solid Al(py)Cl3, molecular crystal, space group P21/c, 4 formula units per primitive cell, hypothetical packing copied from the Ga analogue
functional: rev-vdW-DF2
mean Al-Cl bond length: 2.140 Å
mean Al-N bond length: 1.941 Å
shortest intermolecular Cl-H contact: 2.67 Å
shortest intermolecular Cl-N contact: 3.36 Å
shortest intermolecular Cl-C contact: 3.49 Å
shortest intermolecular Cl-Al contact: 4.09 Å